Computed values

| compound | space group | theory | average volume per atom [Å^3/atom] |
|---|---|---|---|
| Cs₄Cu₂Cd₅S₈ | C2 | r²SCAN | 28.5 |